Relaxed structures from a DFT study of an N vacancy near the interface of HfO2 on GaN(0001)

They can include metastable forms and reference structures, such as a clean host or a free molecule. Learned potentials proposed many of the starting structures, and made any amorphous part.

A periodic cell (Ga75H4Hf36N74O73, charge +4, net moment 1 μB), relaxed in r2SCAN:
262
Lattice="11.4785 0 0 -0.4415 11.47 0 0.3635 -0.1144 23.3649" pbc="T T T"
N 6.705 0.47 0.064
N 8.933 2.658 0.087
N 5.749 3.471 0.068
N 2.562 4.043 0.063
N 10.954 4.777 0.136
N 10.222 7.907 0.114
N 0.966 10.35 0.141
N 0.541 1.66 0.193
N 4.824 6.463 0.177
N 6.953 8.679 0.186
N 4.138 9.44 0.204
N 7.996 5.688 0.27
N 9.308 10.976 0.31
N 3.671 1.028 0.378
Ga 4.36 4.638 0.743
Ga 8.746 9.138 0.71
Ga 8.459 0.903 0.783
Ga 10.677 2.935 0.835
Ga 7.524 3.843 0.782
Ga 9.809 6.146 0.849
Ga 0.239 8.772 0.85
Ga 5.841 10.155 0.826
Ga 2.777 10.671 0.812
Ga 5.391 1.706 0.851
Ga 2.242 2.221 0.882
Ga 1.164 4.966 0.899
Ga 6.651 6.907 0.947
Ga 0.045 0.043 1.016
Ga 3.892 7.817 1.082
N 8.457 0.811 2.744
N 4.429 4.627 2.732
N 1.346 5.376 2.745
N 0.486 8.457 2.721
N 8.861 9.185 2.711
N 5.372 1.594 2.787
N 2.252 2.318 2.818
N 10.667 3.061 2.794
N 7.562 3.864 2.751
N 9.76 6.147 2.79
N 5.806 10.025 2.787
N 2.711 10.724 2.782
N 0.045 -0.001 2.901
N 6.648 6.906 2.851
N 3.561 7.689 2.892
Ga 6.701 0.326 3.429
Ga 3.605 1.048 3.413
Ga 8.884 2.582 3.421
Ga 5.791 3.378 3.403
Ga 2.705 4.098 3.434
Ga 7.999 5.629 3.445
Ga 1.771 7.16 3.414
Ga 10.17 7.934 3.419
Ga 7.11 8.718 3.425
Ga 9.283 10.96 3.428
Ga 0.493 1.807 3.484
Ga 11.047 4.851 3.45
Ga 4.895 6.357 3.476
Ga 4.051 9.521 3.475
Ga 0.972 10.222 3.472
N 6.695 0.278 5.368
N 3.593 1.034 5.359
N 0.49 1.802 5.412
N 8.894 2.567 5.376
N 5.797 3.35 5.352
N 2.694 4.108 5.372
N 11.085 4.86 5.388
N 8.003 5.634 5.388
N 4.902 6.394 5.398
N 1.796 7.152 5.357
N 10.203 7.926 5.365
N 7.122 8.689 5.374
N 4.038 9.452 5.398
N 0.942 10.199 5.401
N 9.313 10.964 5.374
Ga 11.52 0.009 6.018
Ga 8.453 0.78 6.024
Ga 5.365 1.552 5.976
Ga 2.266 2.307 6.001
Ga 7.567 3.843 6.007
Ga 4.469 4.606 6.01
Ga 1.367 5.372 6.032
Ga 9.767 6.144 6.035
Ga 6.674 6.912 6.029
Ga 3.568 7.667 6.018
Ga 0.479 8.419 6.039
Ga 8.878 9.192 6.043
Ga 5.809 9.965 6.022
Ga 2.71 10.726 6.024
Ga 10.65 3.079 6.052
N 5.384 1.519 7.91
N 2.279 2.294 7.937
N 4.487 4.596 7.941
N 11.534 0.009 7.963
N 8.468 0.749 7.971
N 10.672 3.073 8.015
N 7.587 3.824 7.951
N 1.378 5.359 7.985
N 9.775 6.13 7.987
N 6.674 6.902 7.98
N 3.57 7.65 7.969
N 0.48 8.405 7.986
N 8.89 9.181 7.992
N 5.803 9.937 7.961
N 2.711 10.703 7.958
Ga 5.811 3.298 8.54
Ga 6.695 0.241 8.594
Ga 3.622 1.025 8.55
Ga 0.534 1.772 8.617
Ga 8.896 2.528 8.597
Ga 2.729 4.071 8.561
Ga 8.003 5.617 8.599
Ga 4.904 6.378 8.607
Ga 1.814 7.142 8.631
Ga 4.044 9.429 8.605
Ga 0.936 10.201 8.583
Ga 11.094 4.87 8.659
Ga 10.193 7.904 8.672
Ga 7.128 8.685 8.655
Ga 9.354 10.95 8.658
N 6.706 0.215 10.53
N 3.651 1.02 10.465
N 5.821 3.271 10.457
N 2.77 4.049 10.489
N 7.98 5.601 10.54
N 0.934 10.201 10.511
N 0.571 1.772 10.585
N 8.9 2.496 10.56
N 4.88 6.371 10.565
N 1.795 7.128 10.603
N 10.182 7.894 10.627
N 7.12 8.694 10.599
N 4.032 9.427 10.551
N 9.382 10.943 10.614
N 11.106 4.871 10.662
Ga 2.377 2.281 11.137
Ga 10.678 3.043 11.089
Ga 7.552 3.797 11.061
Ga 4.529 4.546 11.129
Ga 2.707 10.731 11.081
Ga 8.446 0.684 11.175
Ga 5.402 1.514 11.159
Ga 1.47 5.286 11.15
Ga 6.668 6.908 11.15
Ga 3.562 7.67 11.198
Ga 0.464 8.458 11.152
Ga 11.58 -0.014 11.272
Ga 9.698 6.131 11.318
Ga 5.768 9.96 11.276
Ga 8.875 9.178 11.376
O 10.616 2.797 12.936
O 7.527 3.662 12.921
O 4.843 4.22 12.941
O 2.094 5.254 12.947
H 8.845 9.266 12.925
O 2.511 11.02 12.861
O 5.409 1.289 12.953
O 2.534 2.379 13.022
O 6.422 6.889 12.987
O 0.638 8.608 13.025
O 0.346 0.051 13.141
O 8.331 0.599 13.086
O 9.238 6.219 13.087
O 3.394 7.865 13.079
O 5.643 9.935 13.127
Hf 8.831 2.457 13.898
Hf 1.559 7.02 13.896
Hf 0.709 1.903 13.971
Hf 3.963 0.799 14.141
Hf 6.482 5.096 14.083
Hf 5.144 8.017 14.169
Hf 3.374 4.301 14.325
Hf 1.26 10.175 14.345
O 4.73 6.015 14.615
Hf 6.922 11.037 14.599
O 11.465 5.957 14.675
O 6.822 8.969 14.946
Hf 9.465 6.155 15.017
O 8.947 4.09 15.064
O 3.128 10.415 15.146
O 1.921 0.792 15.159
O 1.501 3.373 15.173
O 10.484 1.81 15.362
O 4.022 2.496 15.421
O 2.447 5.867 15.432
O 5.617 0.351 15.525
O 7.799 1.668 15.518
O 1.517 8.238 15.513
O 7.463 6.343 15.594
O 6.075 4.071 15.773
O -0.111 10.125 15.812
O 8.555 10.647 15.86
O 4.314 8.356 16.119
Hf 0.724 4.898 16.304
O 9.72 7.893 16.253
Hf 10.685 0.115 16.641
Hf 7.824 8.733 16.627
Hf 6.074 2.178 16.654
Hf 4.24 10.375 16.822
Hf 9.396 3.109 16.901
O 10.027 5.215 16.858
Hf 2.515 2.098 16.958
Hf 3 7.121 16.957
O 6.264 10.09 17.125
Hf 0.015 8.544 17.191
O 2.451 4.221 17.327
O 4.667 5.812 17.287
Hf 6.739 5.417 17.397
O 0.832 1.146 17.529
O 0.77 6.524 17.509
O 7.571 3.393 17.587
O 11.426 3.581 17.637
O 3.529 0.425 17.674
O 6.866 7.441 17.928
O 2.03 8.826 17.943
O 9.815 1.39 18.032
O 4.466 2.712 18.044
O 10.648 10.165 18.194
O 6.087 0.83 18.326
Hf 3.917 4.55 18.648
O 8.223 9.467 18.65
O 8.494 5.787 18.799
O 4.408 9.796 18.84
Hf 10.506 5.562 18.853
O 3.1 6.653 19.046
Hf 11.514 2.186 19.145
O 10.586 7.605 19.15
Hf 6.401 10.496 19.121
O 5.926 4.758 19.203
O 2.2 2.554 19.318
Hf 4.29 1.058 19.572
O 10.044 3.658 19.603
Hf 7.905 7.512 19.708
Hf 2.827 9.04 19.753
Hf 9.648 10.396 19.927
O 2.297 10.824 20.298
O 8.345 0.078 20.383
O 11.318 0.547 20.357
O 1.262 5.051 20.441
O 6.43 8.867 20.404
O 5.681 -0.035 20.722
O 5.513 2.421 20.678
O 3.88 4.584 20.836
Hf 2.69 6.305 20.906
O 1.397 7.845 21.019
O 9.045 8.675 20.989
Hf 6.184 4.29 21.103
O 10.056 5.848 21.092
O 7.926 3.308 21.23
O 6.817 6.404 21.191
O 3.949 7.938 21.154
O 11.201 9.818 21.224
O 11.68 2.836 21.274
Hf 2.139 3.294 21.311
Hf 10.859 7.781 21.271
Hf 7.066 1.225 21.425
O 2.914 1.462 21.434
Hf 1.367 -0.006 21.608
Hf 9.958 3.873 21.604
Hf 5.749 8.007 21.999
H 8.277 5.789 22.637
H 3.964 0.993 22.721
H 9.77 10.88 22.662

A periodic cell (Ga75H4Hf36N74O73, charge +2, net moment 1 μB), relaxed in r2SCAN:
262
Lattice="11.4785 0 0 -0.4415 11.47 0 0.3635 -0.1144 23.3649" pbc="T T T"
N 6.701 0.474 0.029
N 8.901 2.692 0.044
N 10.287 7.918 0.033
N 5.712 3.509 0.086
N 7.069 8.736 0.139
N 0.989 10.345 0.054
N 3.644 1.042 0.233
N 2.498 4.008 0.206
N 11.04 4.768 0.158
N 8.067 5.675 0.213
O 1.772 7.133 0.247
N 4.177 9.357 0.169
N 9.35 11.031 0.241
Ga 8.468 0.92 0.747
Ga 4.283 4.663 0.703
Ga 0.501 8.568 0.705
Ga 8.871 9.158 0.656
Ga 2.804 10.637 0.695
Ga 5.376 1.712 0.807
Ga 10.672 3.004 0.785
Ga 7.503 3.877 0.787
Ga 9.874 6.153 0.779
Ga 5.858 10.111 0.796
Ga 0.117 0.033 0.898
Ga 2.241 2.229 0.908
Ga 1.24 5.314 0.882
Ga 3.598 7.634 0.859
Ga 6.738 6.98 0.975
N 8.475 0.818 2.705
N 5.378 1.598 2.738
N 7.581 3.874 2.74
N 4.449 4.658 2.686
N 9.803 6.153 2.743
N 0.532 8.457 2.682
N 8.92 9.201 2.669
N 2.751 10.719 2.693
N 0.086 0.027 2.799
N 2.279 2.295 2.816
N 10.685 3.049 2.756
N 1.373 5.388 2.794
N 3.603 7.653 2.767
N 5.846 10.023 2.752
N 6.73 6.927 2.875
Ga 6.717 0.325 3.387
Ga 3.627 1.016 3.391
Ga 8.908 2.583 3.394
Ga 5.798 3.391 3.365
Ga 2.715 4.111 3.4
Ga 11.088 4.85 3.412
Ga 8.059 5.637 3.434
Ga 4.935 6.396 3.418
Ga 1.818 7.174 3.403
Ga 10.238 7.946 3.366
Ga 7.175 8.745 3.406
Ga 4.078 9.467 3.363
Ga 0.995 10.213 3.386
Ga 9.334 10.973 3.369
Ga 0.507 1.803 3.459
N 6.718 0.276 5.331
N 3.619 1.019 5.336
N 5.818 3.346 5.32
N 2.725 4.096 5.349
N 10.235 7.919 5.336
N 4.064 9.435 5.323
N 0.967 10.199 5.343
N 9.35 10.963 5.328
N 0.513 1.797 5.39
N 8.917 2.562 5.354
N 11.108 4.85 5.369
N 8.041 5.625 5.38
N 4.937 6.393 5.359
N 1.836 7.152 5.355
N 7.16 8.694 5.358
Ga 5.391 1.545 5.949
Ga 11.553 0 5.988
Ga 8.481 0.767 5.986
Ga 2.294 2.3 5.975
Ga 10.674 3.076 6.033
Ga 7.591 3.837 5.985
Ga 4.495 4.609 5.981
Ga 1.396 5.364 6.003
Ga 9.804 6.141 6.018
Ga 6.707 6.909 6
Ga 3.606 7.662 5.992
Ga 0.51 8.418 6.007
Ga 8.919 9.188 6.016
Ga 5.825 9.956 5.979
Ga 2.738 10.699 5.975
N 11.554 -0.004 7.945
N 8.489 0.736 7.942
N 5.403 1.509 7.889
N 2.296 2.285 7.921
N 7.605 3.816 7.94
N 4.505 4.59 7.923
N 5.821 9.924 7.931
N 2.73 10.68 7.926
N 10.691 3.066 8.008
N 1.401 5.344 7.973
N 9.801 6.119 7.983
N 6.699 6.888 7.966
N 3.599 7.637 7.953
N 0.501 8.39 7.969
N 8.916 9.17 7.98
Ga 3.635 1.006 8.509
Ga 5.822 3.292 8.514
Ga 6.715 0.227 8.56
Ga 0.549 1.763 8.593
Ga 8.91 2.514 8.569
Ga 2.75 4.063 8.55
Ga 8.028 5.611 8.588
Ga 4.927 6.369 8.595
Ga 1.839 7.13 8.607
Ga 7.145 8.675 8.629
Ga 4.065 9.416 8.581
Ga 0.952 10.184 8.558
Ga 9.368 10.943 8.635
Ga 11.119 4.865 8.652
Ga 10.214 7.894 8.664
N 3.657 0.99 10.435
N 5.829 3.259 10.439
N 6.725 0.195 10.51
N 8.914 2.476 10.544
N 2.793 4.029 10.499
N 4.051 9.403 10.543
N 0.939 10.168 10.501
N 0.578 1.758 10.582
N 8.01 5.587 10.551
N 4.899 6.353 10.569
N 1.819 7.102 10.596
N 10.198 7.871 10.64
N 7.132 8.672 10.589
N 9.387 10.934 10.609
N 11.133 4.861 10.683
Ga 7.567 3.775 11.026
Ga 2.716 10.697 11.037
Ga 5.417 1.489 11.098
Ga 2.394 2.251 11.11
Ga 10.685 3.031 11.07
Ga 4.558 4.527 11.138
Ga 6.686 6.885 11.147
Ga 11.592 -0.039 11.246
Ga 8.453 0.671 11.17
Ga 1.508 5.27 11.17
Ga 3.578 7.648 11.2
Ga 0.49 8.417 11.154
Ga 9.719 6.112 11.347
Ga 5.788 9.936 11.254
Ga 8.887 9.162 11.353
O 2.504 10.939 12.835
O 5.403 1.257 12.9
O 10.588 2.819 12.942
O 7.54 3.627 12.886
H 8.838 9.266 12.908
O 2.543 2.279 13.01
O 4.884 4.22 12.968
O 2.157 5.222 13.004
O 6.456 6.829 13.001
O 0.653 8.515 13.046
O 0.348 0.038 13.129
O 8.302 0.611 13.133
O 3.395 7.822 13.097
O 5.673 9.909 13.127
O 9.302 6.162 13.169
Hf 0.705 1.904 13.931
Hf 8.828 2.44 13.912
Hf 3.967 0.743 14.045
Hf 1.544 6.937 13.988
Hf 6.573 5.056 14.107
Hf 5.134 7.958 14.175
Hf 1.258 10.119 14.327
Hf 3.481 4.33 14.398
O 4.772 6.017 14.649
Hf 6.912 10.931 14.604
O 0.031 5.834 14.794
O 6.851 8.892 14.932
O 8.635 4.119 15.09
Hf 9.532 6.019 15.087
O 3.111 10.415 15.145
O 1.849 0.75 15.174
O 1.513 3.333 15.182
O 10.438 1.815 15.321
O 4.049 2.401 15.395
O 5.632 0.313 15.473
O 1.513 8.238 15.538
O 2.477 5.814 15.561
O 7.778 1.74 15.656
O 7.475 6.371 15.712
O 5.914 4.064 15.751
O -0.143 10.111 15.776
O 8.582 10.618 15.844
O 4.29 8.336 16.132
O 9.739 7.767 16.308
Hf 0.833 4.744 16.513
Hf 10.646 0.112 16.555
Hf 5.887 2.15 16.646
Hf 7.784 8.561 16.649
Hf 2.54 1.952 16.838
O 10.215 4.712 16.834
Hf 4.27 10.335 16.81
Hf 8.989 2.994 16.951
Hf 2.954 7.147 17.083
O 6.312 10.044 17.075
Hf 0.019 8.546 17.2
O 4.568 5.811 17.33
O 2.53 3.962 17.362
Hf 6.578 5.461 17.441
O 0.75 6.541 17.422
O 0.745 1.513 17.584
O 3.448 0.322 17.667
O 7.255 3.386 17.68
O 9.713 1.393 17.967
O 6.718 7.459 18.025
O 1.994 8.832 18.001
O 10.67 10.259 18.145
O 6.021 0.725 18.242
O 4.339 2.618 18.176
O 8.476 5.863 18.532
O 0.46 4.134 18.591
O 8.268 9.373 18.615
Hf 3.821 4.626 18.792
Hf 10.465 5.567 18.817
O 4.422 9.746 18.797
O 10.706 7.625 19.1
Hf 6.415 10.369 19.116
Hf 11.211 2.302 19.191
O 3.004 6.525 19.169
O 5.797 4.792 19.308
O 9.628 3.61 19.416
Hf 4.359 0.974 19.551
Hf 7.936 7.453 19.772
Hf 2.816 9.042 19.83
Hf 9.661 10.365 19.885
O 8.357 0.047 20.312
O 11.225 0.609 20.357
O 6.536 8.82 20.465
O 2.542 10.912 20.49
O 2.336 1.879 20.6
O 5.316 11.366 20.668
O 5.395 2.323 20.799
O 3.715 4.453 20.886
O 9.979 5.875 20.901
O 1.537 7.954 21.037
O 4.104 8.035 20.992
O 9.161 8.642 20.952
O 11.32 9.839 21.043
O 11.338 3.015 21.171
O 7.724 3.278 21.221
O 1.292 5.313 21.221
O 6.917 6.319 21.209
Hf 11.011 7.761 21.226
Hf 5.925 4.292 21.262
Hf 7.076 1.192 21.403
Hf 2.92 6.41 21.424
Hf 1.359 0.068 21.49
Hf 9.645 3.938 21.536
Hf 1.775 3.487 21.748
Hf 5.802 7.922 22.092
H 4.038 1.029 22.583
H 8.206 5.847 22.617
H 9.763 10.955 22.59
N 4.592 6.164 22.923
N 0.955 1.608 23.361

A periodic cell (Ga75H4Hf36N74O73, net moment 1 μB), relaxed in r2SCAN:
262
Lattice="11.4785 0 0 -0.4415 11.47 0 0.3635 -0.1144 23.3649" pbc="T T T"
N 6.694 0.502 0.075
N 0.555 1.664 0.146
N 8.876 2.64 0.085
N 5.716 3.563 0.058
N 10.363 7.925 0.101
N 0.994 10.367 0.088
N 2.547 3.899 0.232
N 8.04 5.711 0.247
N 7.07 8.76 0.183
N 4.172 9.421 0.204
N 3.661 1.049 0.3
N 10.814 4.705 0.251
N 9.335 11.011 0.298
Ga 4.247 4.725 0.664
Ga 1.145 5.152 0.657
Ga 0.699 8.501 0.746
Ga 8.892 9.147 0.697
Ga 2.806 10.677 0.734
Ga 8.452 0.896 0.797
Ga 5.366 1.76 0.812
Ga 10.652 2.912 0.848
Ga 7.505 3.89 0.78
Ga 9.833 6.196 0.849
Ga 3.189 7.779 0.832
Ga 5.854 10.151 0.83
Ga 2.227 2.187 0.956
Ga 6.703 6.988 0.971
Ga -0.34 11.456 0.969
N 7.562 3.888 2.747
N 4.431 4.68 2.671
N 1.334 5.405 2.656
N 8.893 9.209 2.708
N 2.726 10.74 2.734
N 8.455 0.82 2.753
N 5.365 1.624 2.756
N 10.661 3.042 2.81
N 9.763 6.181 2.797
N 3.554 7.683 2.766
N 0.491 8.477 2.761
N 5.82 10.043 2.783
N 0.061 0.014 2.867
N 2.254 2.299 2.868
N 6.691 6.942 2.875
Ga 2.68 4.141 3.34
Ga 6.689 0.345 3.407
Ga 3.616 1.036 3.408
Ga 8.878 2.595 3.413
Ga 5.771 3.422 3.359
Ga 11.074 4.866 3.373
Ga 8.018 5.653 3.441
Ga 4.882 6.428 3.379
Ga 1.781 7.17 3.383
Ga 10.217 7.969 3.399
Ga 7.142 8.753 3.409
Ga 4.047 9.469 3.366
Ga 0.979 10.214 3.428
Ga 9.308 10.975 3.407
Ga 0.489 1.8 3.486
N 5.794 3.364 5.322
N 2.697 4.118 5.319
N 4.91 6.41 5.342
N 4.043 9.448 5.336
N 6.695 0.291 5.353
N 3.607 1.034 5.355
N 0.491 1.804 5.417
N 8.889 2.575 5.373
N 11.092 4.863 5.35
N 8.011 5.638 5.388
N 1.809 7.151 5.351
N 10.208 7.934 5.369
N 7.134 8.706 5.366
N 0.953 10.212 5.383
N 9.325 10.973 5.363
Ga 11.533 0.009 6.003
Ga 8.458 0.781 6.002
Ga 5.373 1.565 5.956
Ga 2.278 2.321 5.959
Ga 10.653 3.092 6.023
Ga 7.562 3.851 5.987
Ga 4.466 4.63 5.957
Ga 1.373 5.372 5.993
Ga 9.782 6.148 6.006
Ga 6.673 6.921 5.992
Ga 3.58 7.671 5.978
Ga 0.493 8.424 6.005
Ga 8.889 9.197 6.028
Ga 5.801 9.968 5.984
Ga 2.726 10.716 5.986
N 5.39 1.525 7.897
N 2.283 2.298 7.911
N 7.583 3.826 7.94
N 4.487 4.603 7.908
N 3.581 7.651 7.947
N 5.804 9.938 7.937
N 2.721 10.698 7.934
N 11.536 0.008 7.955
N 8.469 0.75 7.957
N 10.67 3.077 8.002
N 1.381 5.356 7.965
N 9.779 6.127 7.974
N 6.676 6.903 7.96
N 0.487 8.404 7.968
N 8.892 9.183 7.986
Ga 3.622 1.024 8.511
Ga 5.803 3.307 8.517
Ga 2.734 4.074 8.532
Ga 6.695 0.24 8.569
Ga 0.535 1.777 8.582
Ga 8.89 2.53 8.572
Ga 11.097 4.873 8.636
Ga 8.002 5.621 8.575
Ga 4.907 6.379 8.585
Ga 1.822 7.142 8.595
Ga 10.197 7.906 8.643
Ga 7.124 8.686 8.632
Ga 4.049 9.43 8.583
Ga 0.943 10.201 8.55
Ga 9.351 10.954 8.637
N 3.652 1.007 10.435
N 5.816 3.269 10.443
N 6.71 0.204 10.515
N 8.896 2.49 10.547
N 2.776 4.041 10.47
N 7.983 5.593 10.528
N 4.04 9.42 10.542
N 0.939 10.193 10.485
N 0.569 1.768 10.566
N 4.885 6.362 10.558
N 1.806 7.12 10.583
N 10.187 7.888 10.609
N 7.119 8.681 10.59
N 9.378 10.941 10.603
N 11.111 4.867 10.654
Ga 7.55 3.79 11.042
Ga 5.406 1.5 11.119
Ga 2.384 2.266 11.101
Ga 10.676 3.036 11.059
Ga 4.533 4.536 11.128
Ga 1.483 5.279 11.131
Ga 6.673 6.895 11.149
Ga 0.474 8.446 11.117
Ga 2.71 10.718 11.052
Ga 11.585 -0.029 11.235
Ga 8.445 0.676 11.165
Ga 3.572 7.661 11.185
Ga 9.701 6.126 11.299
Ga 8.879 9.167 11.346
Ga 5.777 9.947 11.268
O 2.51 10.984 12.841
O 5.414 1.252 12.916
O 10.599 2.783 12.915
O 7.516 3.642 12.908
O 4.837 4.208 12.95
O 2.116 5.246 12.932
H 8.846 9.262 12.9
O 2.538 2.316 12.985
O 6.425 6.856 12.996
O 0.642 8.593 12.991
O 0.343 0.023 13.112
O 8.326 0.591 13.1
O 9.232 6.228 13.072
O 3.407 7.844 13.077
O 5.674 9.901 13.131
Hf 0.705 1.881 13.917
Hf 8.827 2.452 13.896
Hf 1.549 7.003 13.886
Hf 3.989 0.751 14.1
Hf 6.485 5.065 14.114
Hf 5.144 7.987 14.185
Hf 1.252 10.143 14.333
Hf 3.383 4.304 14.35
O 11.44 5.943 14.649
O 4.742 5.998 14.632
Hf 6.945 11.002 14.623
O 8.898 4.101 15.039
Hf 9.435 6.183 15.012
O 6.828 8.953 14.987
O 1.914 0.788 15.15
O 1.469 3.392 15.052
O 3.13 10.386 15.123
O 10.487 1.802 15.345
O 4.057 2.443 15.377
O 2.437 5.875 15.414
O 5.641 0.303 15.523
O 1.452 8.253 15.464
O 7.787 1.694 15.553
O 7.437 6.335 15.637
O 6.019 4.052 15.8
O -0.091 10.178 15.825
O 8.572 10.663 15.908
O 4.297 8.291 16.131
O 9.721 7.914 16.248
Hf 0.698 4.858 16.269
Hf 10.695 0.154 16.687
Hf 6.066 2.145 16.696
Hf 7.801 8.696 16.7
O 9.976 5.258 16.817
Hf 4.247 10.293 16.82
Hf 2.558 2.006 16.852
Hf 9.342 3.107 16.899
Hf 2.987 7.026 17.038
O 2.463 4.089 17.172
Hf 0.045 8.541 17.181
O 6.271 10.064 17.168
O 4.567 5.741 17.316
O 0.828 6.498 17.429
Hf 6.599 5.418 17.463
O 3.549 0.35 17.628
O 7.522 3.42 17.609
O 11.318 3.582 17.573
O 0.906 1.248 17.673
O 2.098 8.807 17.883
O 9.8 1.43 18.018
O 6.786 7.449 17.991
O 4.272 2.592 18.179
O 10.682 10.194 18.189
O 6.171 0.86 18.339
O 8.246 9.444 18.681
Hf 3.698 4.484 18.773
Hf 10.36 5.627 18.804
O 8.413 5.839 18.812
O 4.413 9.929 18.872
O 10.746 7.622 19.076
Hf 11.526 2.375 19.244
O 5.783 4.705 19.225
O 3.023 6.489 19.161
Hf 6.438 10.462 19.189
O 1.809 3.526 19.542
Hf 4.383 0.898 19.601
O 10.012 3.747 19.618
Hf 7.823 7.539 19.847
Hf 2.803 9.003 19.755
Hf 9.714 10.406 19.936
O 8.417 0.077 20.398
O 11.363 0.625 20.353
O 2.409 10.809 20.366
O 6.482 8.892 20.539
O 5.543 2.345 20.734
O 5.796 -0.064 20.763
O 3.846 4.505 20.913
O 10.163 5.9 21.018
O 1.536 7.883 20.954
O 4.097 8.136 21.002
O 9.167 8.626 20.95
O 2.825 1.592 21.099
Hf 6.103 4.266 21.149
O 7.902 3.343 21.232
O 6.801 6.358 21.243
O 11.285 9.841 21.151
O 11.568 2.97 21.35
Hf 3.053 6.409 21.3
Hf 11.024 7.772 21.297
Hf 7.159 1.254 21.457
Hf 1.422 0.009 21.605
Hf 2.053 3.404 21.596
Hf 9.897 3.967 21.704
O 1.519 5.44 22.008
Hf 5.705 8.006 22.221
H 8.209 5.85 22.638
H 9.769 10.945 22.649
H 3.967 1.062 22.653
N 4.383 6.32 23.033
